Simulation summary

| crystal | case | functional | remark | shorter reacting Mo-C distance at the transition state [angstrom] | longer forming-or-breaking Mo-C distance at the TS [angstrom] | saddle-point distance d_TS between the reacting Mo atoms [angstrom] |
|---|---|---|---|---|---|---|
| clean Mo(110) | reaction Mo(CO)6 → Mo(CO)5* + CO* at a full inhibitor layer of hexafluoroacetylacetone (enol) (bound by Hhfac → C5HO2F6* + ½ H2; 2.6 per nm²), 1.54 nm² surface unit cell | r²SCAN+rVV10 | the inhibitors move aside, over an unknown barrier | 1.98 | 2.93 | 2.77 |